Calculated properties

monoclinic ordered SnSe0.25S0.75 (No. 6) by r2SCAN+SOC (remark: The undoped crystal's own electrons and holes change the coefficient by 10 μV/K or more up to 10¹⁸ per cm³ at 900 K, and the second set's often at heavier doping and lower temperature too. Those values hang on the gap, and on giving electrons and holes the same relaxation time. r2SCAN usually makes a gap too narrow. HSE06 gives these bands a gap of 0.99 eV) → undoped Seebeck coefficient with scattering by density of states (600 K) -479 μV/K, undoped Seebeck coefficient with scattering by density of states (900 K) -262 μV/K
tetragonal BeSiP2 (No. 122), 600 K by r2SCAN → lattice thermal conductivity 51 W/(m K), isotopically pure lattice thermal conductivity 52 W/(m K), lattice thermal conductivity in 100 nm grains 19 W/(m K), lattice thermal diffusivity 22 mm²/s, isochoric heat capacity 2.29 MJ/(m³ K), heat capacity weighted anharmonic linewidth percent of frequency 0.67
tetragonal ordered MgTe0.75Se0.25 (No. 115), mobile holes (h⁺) by HSE06+SOC → Seebeck coefficient at 300 K (doping 1e+18 per cm³) 487 μV/K, Seebeck coefficient at 300 K (doping 1e+19 per cm³) 298 μV/K, Seebeck coefficient at 300 K (doping 1e+20 per cm³) 153 μV/K, Seebeck coefficient at 300 K (doping 1e+21 per cm³) 58 μV/K
Ba3SiO (Imma), electrons by HSE06+SOC → Seebeck coefficient at 600 K (doping 1e+18 per cm³) -234 μV/K, Seebeck coefficient at 600 K (doping 1e+19 per cm³) -304 μV/K, Seebeck coefficient at 600 K (doping 1e+20 per cm³) -155 μV/K, Seebeck coefficient at 600 K (doping 1e+21 per cm³) -58 μV/K